rVV10 gives C$_{5}$H$_{10}$N$_{2}$O$_{6}$ in P2$_{1}$, No. 4 a lowest optical phonon frequency at Γ (imaginary shown as negative) of 61.77 cm^-1.

WC predicts that InSc$_{2}$Y$_{2}$N$_{5}$ in C2, No. 5 has a hole effective mass (harmonic mean over directions) of 0.441 m0.

r2SCAN predicts that Ag$_{3}$RhSr$_{4}$ in R$\bar{3}$m, No. 166 has an atomic volume of 27.8 Å³/atom.

PBEsol predicts that Tl4IrS4 in C2/m (remark: without LO-TO splitting) has a highest Γ-point phonon frequency of 345 cm^-1.

HSE06 predicts that Al$_{2}$YLaO$_{6}$ in Pmma, No. 51 (67% unlike-species pairs, Pmma ordering) (remark: doubtful: it includes the strain energy of another functional's geometry) has a total-energy difference E − E(ordered Imm2) of 4.283 meV atom⁻¹.

r2SCAN gives GaBiCl$_{6}$ in R$\bar{3}$, No. 148 (remark: doubtful) a hole effective mass (harmonic mean over directions) of 1.539 m0.

r2SCAN predicts that Al$_{2}$Rh$_{4}$MnCr in P4/mmm, No. 123 has a DOS within ~0.2 eV of E$_{F}$ of 0.417 states/eV per atom, a degree of spin polarisation around E$_{F}$ of 75.96 %, a G$_{VRH}$ of 104.4 GPa, an aggregate Young's modulus Y (VRH) of 267.5 GPa, a C$_{11}$ of 355.3 GPa and a C$_{12}$ of 98.22 GPa.

GAM predicts that Nb4P5 in I4/m (-0.5% biaxial strain in the (001) plane) has an atomic volume of 15.8 Å³/atom.

LDA gives HgZn2S2Te in P3m1 a calculated VBM–CBM gap of 0.00 eV.

EV93 predicts that TbNaSe$_{2}$ in R$\bar{3}$m, No. 166 ((11$\bar{2}$0) plane strained biaxially by +1.5%) has a total magnetic moment per atom of 1.50 μB per atom.

HSEsol gives Pd$_{5}$Hf in Cmmm, No. 65 a calculated VBM–CBM gap of 0.00 eV.

vdW-DF2 predicts that C$_{6}$H$_{8}$N$_{2}$O$_{2}$ in P2$_{1}$/c, No. 14 has a calculated VBM–CBM gap of 2.14 eV.

vdW-DF2 gives Bi$_{2}$FeY$_{6}$ in P$\bar{6}$2m, No. 189 a DOS within ~0.2 eV of E$_{F}$ of 1.018 states/eV per atom, a degree of spin polarisation around E$_{F}$ of 24.15 % and a largest atomic spin magnetic moment of 1.523 μ_B.

HSE06 gives BaLaFeTaO6 in Cm a total magnetic moment per atom of 0.40 μB per atom.

PBEsol predicts that ZnSiO$_{3}$ in Ibam, No. 72 (+1% axial strain in the [001] direction) has a calculated VBM–CBM gap of 3.42 eV.

SCAN predicts that Ti$_{2}$HgC in R$\bar{3}$m, No. 166 (remark: doubtful: it includes the strain energy of another functional's geometry) has a formation enthalpy of -0.76 eV per atom.

vdW-DF-C09 predicts that Ga$_{2}$In$_{2}$SSe$_{3}$ in Pm, No. 6 has a CBM effective mass of 0.14 m0.

PBEsol gives GaMnB in Cmmm, No. 65 a lowest optical phonon frequency at Γ (imaginary shown as negative) of 67.46 cm^-1.

PBEsol predicts that ordered W$_{0.5}$Mo$_{0.5}$N in P$\bar{6}$m2, No. 187 has a Debye temperature from elastic constants of 570.5 K.

TASK gives Mg2Al2O5 in P63/mmc a hole effective mass (harmonic mean over directions) of 2.509 m0 and a median energy of optical transitions of 14.80 eV.

PET-OMat-S (machine-learned potential) gives Mg$_{4}$KAs$_{3}$ in P4/mmm, No. 123 a lowest optical phonon frequency at Γ (imaginary shown as negative) of 36.21 cm^-1.

r2SCAN gives MnFePt2Ni4 in Pmm2 (-1.6% biaxial strain in the (001) plane) a DOS within ~0.2 eV of E$_{F}$ of 0.480 states/eV per atom, a degree of spin polarisation around E$_{F}$ of -39.36 % and a largest atomic spin magnetic moment of 3.700 μ_B.

r2SCAN predicts that VPSe in Immm, No. 71 ((001) plane strained biaxially by +1.5%) has a total magnetic moment per atom of 0.27 μB per atom.

PBEsol predicts that VAlO3 in P63/mmc (spins parallel) has an atomic volume of 9.6 Å³/atom.